First-principles data

a free-standing (110) film of 4 cation layers cut from tetragonal (P42/nmc) ZrO2 (indexed on a 3.6 × 3.6 × 5.2 Å cell, with 2 H2O taken up on each face per 26 Å² cell) was studied in one-shot HSE06 on r2SCAN+rVV10 orbitals and geometries (remark: not checked against measurements), where its energy with respect to the bulk monoclinic (P21/c) phase and isolated H₂O at 0 K equals 50.0 meV per cation and its bulk energy of the parent phase with respect to monoclinic P21/c bulk equals 96.6 meV per cation.

Within PBEsol on r2SCAN+rVV10 geometries, a substrate-free HfO₂ film 8 cation layers thick, cut parallel to the (011) plane of the monoclinic P21/c crystal (H₂O adsorbed on both faces, 5 per 37 Å² on each) (remark: not checked against measurements) is found to have an energy with respect to the bulk monoclinic (P21/c) phase and isolated H₂O at 0 K of -259.0 meV per cation.

a Pca2_1 Hf₀.₅Zr₀.₅O₂ (110) slab in vacuum (8 cation layers) (polarization along the c axis, alternating Hf/Zr layers, coverage of 4 H₂O per 37 Å² on each surface) was studied in r2SCAN on r2SCAN+rVV10 geometries (remark: not checked against measurements), where its energy with respect to the bulk monoclinic (P21/c) phase and isolated H₂O at 0 K equals -137.9 meV per cation and its bulk energy of the parent phase with respect to monoclinic P21/c bulk equals 55.3 meV per cation.